Simulation summary

Q: What does r2SCAN give for Zn3Ni12Ti (Im-3m, no. 229)?
A: The incompressibility is 198 GPa.

Task: estimate the r2SCAN result for RbNi12CuZn9Sb2 (P4/mmm).
Answer: incompressibility 87 GPa

Q: What does r2SCAN give for MnFe3BAs2 (P42/m)?
A: The incompressibility is 115 GPa.

Q: What does r2SCAN give for Pd4IrCo3 (P4mm, no. 99)?
A: The incompressibility is 204 GPa.

Task: estimate the r2SCAN result for InIrLa (P-62m, no. 189).
Answer: incompressibility 102 GPa

Q: What does r2SCAN give for Co2Ta3Si (Fd-3m, no. 227)?
A: The incompressibility is 225 GPa.

Q: What does r²SCAN+rVV10 give for cadmium hydroxyfluoride (P-3m1, no. 164)?
A: The incompressibility is 49 GPa.

Task: estimate the r2SCAN result for Th2CSb (R-3m, no. 166).
Answer: incompressibility 110 GPa

Task: estimate the r2SCAN result for quartz (silica) (P3_221, no. 154).
Answer: incompressibility 38 GPa
Experiment gives it a bulk modulus of 37 GPa (quartz, adiabatic).

Q: What does r²SCAN+U give for W2Bi7YTe2O24 (P1, no. 1)?
A: The incompressibility is 84 GPa.

Task: estimate the r²SCAN+rVV10 result for NiGeO4 (Pnma, no. 62).
Answer: incompressibility 205 GPa

Task: estimate the r2SCAN result for Ti4Pd20AgAu11In4 (P2/m).
Answer: incompressibility 166 GPa

Q: What does r²SCAN+rVV10 give for antimony pentafluoride (C2/c, no. 15)?
A: The incompressibility is 22 GPa.

Task: estimate the r²SCAN+rVV10 result for Al3InMg2Te4Se4 (P2, no. 3).
Answer: incompressibility 34 GPa

Task: estimate the r²SCAN+rVV10 result for Nb19CsSb5Te4 (P4mm, no. 99).
Answer: incompressibility 42 GPa

Q: What does r2SCAN give for SrCuC (P-3m1)?
A: The incompressibility is 48 GPa.

Q: What does r2SCAN give for Ta2Cs3As4O12Cl (R-3m, no. 166)?
A: The incompressibility is 33 GPa.

Q: What does r²SCAN+rVV10 give for AlGaZnBeSbAsTe2 (R3m, no. 160)?
A: The incompressibility is 60 GPa.

Task: estimate the r2SCAN result for Al6Sr4O13 (I-43m, no. 217).
Answer: incompressibility 93 GPa

Task: estimate the r2SCAN result for Sc2GaTe (I41/amd).
Answer: incompressibility 68 GPa

Q: What does r2SCAN give for NaLa7Zr6N14 (R-3)?
A: The incompressibility is 170 GPa.

Task: estimate the r2SCAN result for TcSi23O44(BO3) (P1).
Answer: incompressibility 37 GPa

Q: What does r2SCAN give for Ta4Ba3O12 (P4/mmm, no. 123)?
A: The incompressibility is 200 GPa.

Task: estimate the r2SCAN result for Mg4Hf3N7 (R3).
Answer: incompressibility 192 GPa

Q: What does r2SCAN give for Ti8ScB18 (P6/mmm, no. 191)?
A: The incompressibility is 252 GPa.

Q: What does r2SCAN give for Ir4Ni2Sr2KSi4As2 (I4/mmm, no. 139)?
A: The incompressibility is 72 GPa.

Q: What does r2SCAN give for Al3CuNi3Si (R3, no. 146)?
A: The incompressibility is 170 GPa.

Q: What does r2SCAN give for Hf8Sc6RbCsN16 (P2/m, no. 10)?
A: The incompressibility is 187 GPa.

Task: estimate the r2SCAN result for KZn4P3 (Cmcm).
Answer: incompressibility 65 GPa

Q: What does r2SCAN give for CeHf7O16 (P1)?
A: The incompressibility is 212 GPa.

Task: estimate the r2SCAN result for Ba2CeO4 (Pbam).
Answer: incompressibility 94 GPa

Q: What does r2SCAN give for HfGaOSe2 (R3m, no. 160)?
A: The incompressibility is 28 GPa.